First-principles data

r2SCAN ΔSCF on r2SCAN+rVV10 geometries predicts that a surface Zr atom (bonded to 6 O, and to N of the adsorbate; 1.5 Å below the adsorbate-free surface's top heavy atom) beside the adsorbed product of the step O-Hf(NEtMe)3* + H2O → O-Hf(NEtMe)2(OH)* + HNEtMe (earlier: Hf(NEtMe)4 binds at O-H and loses NEtMe as HNEtMe) on OH-terminated m-ZrO2(-111) (4.5 bridging OH nm⁻²) (coverage 0.75 per nm²) (remark: its lab check passed, but had no case like this; the product may have lower forms; less sure for a transition metal in a compound) has a core-level Zr 3d5/2 binding-energy shift (relative to the substrate's own line) of -0.06 eV, an initial-state part of the Zr 3d5/2 shift (relative to the substrate's own line) of -0.06 eV and a final-state (screening) part of the Zr 3d5/2 shift (relative to the substrate's own line) of 0.00 eV.